β-Si3N4 in P63/m, substitutional Cr impurity at the Si site (Cr_Si), charge -1, spin 3/2, about Cs symmetry, nucleus: Cr with 4 N at 1.89 to 1.91 Å, part of the defect and with the most spin | r2SCAN on HSE06 geometries (remark: transition-metal guests' couplings missed their lab check; the orbital term is left out, and may be large; in a test radical the isotropic part was over 25% off the all-electron value) | isotropic ⁵³Cr hyperfine coupling constant 18.6 MHz | ⁵³Cr dipolar hyperfine coupling A_dip (A∥ = A_iso + 2A_dip) 4.97 MHz
α-Al2O3 in R-3c, substitutional Cr impurity at the Al site (Cr_Al), charge 0, spin 3/2, about C3 symmetry, nucleus: Cr with 6 O at 1.94 to 1.99 Å, part of the defect and with the most spin | PBEsol on HSE06 geometries (remark: transition-metal guests' couplings missed their lab check; the orbital term is left out, and may be large) | isotropic ⁵³Cr hyperfine coupling constant 27.6 MHz | ⁵³Cr dipolar hyperfine coupling A_dip (A∥ = A_iso + 2A_dip) -0.25 MHz
quartz (SiO2) in P3221, substitutional Cr impurity at the Si site (Cr_Si), charge -1, spin 3/2, about C2 symmetry, nucleus: Cr with 4 O at 1.83 to 1.85 Å, part of the defect and with the most spin | DD-PBE0 on HSE06 geometries (remark: transition-metal guests' couplings missed their lab check; the orbital term is left out, and may be large) | isotropic ⁵³Cr hyperfine coupling constant 30.1 MHz | ⁵³Cr dipolar hyperfine coupling A_dip (A∥ = A_iso + 2A_dip) 4.34 MHz